compound, symmetry, case, theory, remark, result, expt.
brookite (titanium dioxide), -, "(0 1 0) surface plane, film thickness 9.2 Å", BLYP, doubtful: it includes the strain energy of another functional's geometry, surface energy 0.84 J/m², "TiO2 (brookite, Pbca): mean surface energy = 1 J/m² (calorimetry)"
RuTiSr2O6, Fm-3m, "Ba_Sr defect, 1-in-8 replacement", r2SCAN, -, DOS spin polarization near E_F -98.35 %; net magnetic moment of the simulation cell (spin only) 8 Bohr magnetons; maximum spin magnetic moment on a single atom 1.244 Bohr magnetons, -
CaSrSiGeN2, Pm, -, PET-OMat-S (machine-learned potential), -, θ_D^el 403.6 K, -
CdBa2 (1 1 0) surface, I4/mmm, film thickness 17.8 Å, LDA, -, electronic DOS in a window of about ±0.2 eV centered on the Fermi energy 1.152 states/eV per atom, -
BiIn4P3, Imma, -, PBEsol, -, mean atomic volume 29.8 Å3/atom, -
europium(II) hydride, Pnma, -, HSE06, -, magnetic moment per atom 2.33 μB per atom, -
ordered In0.375Ga0.625P, Amm2, "V_P^× defect (site 2 of 5), supercell size: 32 atoms", AM05, "doubtful: the moment doesn't fit the electron count, so bands are partly filled on this k-mesh", net magnetic moment of the simulation cell (spin only) 0.854 Bohr magnetons; maximum spin magnetic moment on a single atom 0.197 Bohr magnetons, -
Ir4CuGa3, I4/mmm, "(100) surface, 4.2 Å film", r2SCAN, -, mean nearest-neighbour (NN) spacing 2.590 Å; z_max − z_min of the slab's atomic positions 2.486 Å; closest atom–atom distance 2.576 Å, -
Ga2CuV, P4/mmm, "neutral vanadium on the Cu site, 32-atom supercell, elemental reference states", AM05, -, E_form 0.58 eV, -
GaRhZr (10-10) surface, P-62m, film thickness 6.2 Å, PBEsol, -, electronic DOS in a window of about ±0.2 eV centered on the Fermi energy 1.091 states/eV per atom, -
C54 titanium digermanide, Fddd, -, TPSS, -, electronic DOS in a window of about ±0.4 eV centered on the Fermi energy 0.378 states/eV per atom, -
ZnAg2GeTe4, I-4, "vanadium dopant on a Ge site, 1-in-4 replacement", B1WC, -, calculated largest E_g near the Fermi energy 0.671 eV; net magnetic moment of the simulation cell (spin only) 1 Bohr magnetons; maximum spin magnetic moment on a single atom 1.768 Bohr magnetons, -
Pd4SrSi4, -, "(100)-oriented film, approximately 8 Å thick, indexed in the ordered unit cell, with Cu on the outermost Pd sites", PBEsol, -, workfunction 4.33 eV, -
Mg2Ni3B, R-3m, "neutral Mg-on-Ni antisite, 24-atom cell, from the pure elements", PBEsol, -, E_form 1.47 eV, -
La2BiS, R-3m, "Se substituting for S, 14.3% Se", HISS, -, electronic DOS in a window of about ±0.4 eV centered on the Fermi energy 0.359 states/eV per atom, -
In3Hf5, Cmmm, "V_Hf^× defect (site 2 of 3), supercell size: 32 atoms", PBEsol, -, electronic DOS in a window of about ±0.4 eV centered on the Fermi energy 0.847 states/eV per atom, -
Ga2In2Ba, I4/mmm, -, OFR2, doubtful: it includes the strain energy of another functional's geometry, heat of formation -0.48 eV atom⁻¹, -
AuPd2Ba, R-3m, -, r²SCAN+SOC, -, calculated energy gap 0.00 eV, -
AgPt5Si, P4/mmm, "As_Si defect, 1-in-4 replacement", PBEsol, -, substitution energy 1.53 eV, -
Rh2NiInC, P4/mmm, -, r2SCAN, -, electronic DOS in a window of about ±0.4 eV centered on the Fermi energy 0.557 states/eV per atom; Hill-averaged shear modulus G_H 61.95 GPa; E_VRH 170.1 GPa; elastic stiffness constant C11 357.7 GPa; elastic stiffness constant C12 173.2 GPa; elastic stiffness constant C13 160.7 GPa, -
Hf3TiN4Se2, Cm, -, HSE06, -, calculated energy gap 0.89 eV, -
MgIrZn, I4mm, "(110) surface, 17.8 Å film", r²SCAN+SOC, doubtful: it includes the strain energy of another functional's geometry, surface energy 1.58 J/m², -
W2VSnS8, Cm, "Ta substituting for W (site 1 of 2), 1 in 4", r²SCAN+rVV10, doubtful: it includes the strain energy of another functional's geometry, substitution energy -1.34 eV, -
Ti12Al2SnPb, P3m1, -, PET-OMAD-S (machine-learned potential), -, heat of formation -0.25 eV atom⁻¹, -